monoclinic NiC4N2H8O4 in No. 12 was studied in r²SCAN+rVV10, where its computed largest energy gap near the Fermi level equals 1.870 eV and its computed electronic gap between occupied and empty levels equals 1.870 eV.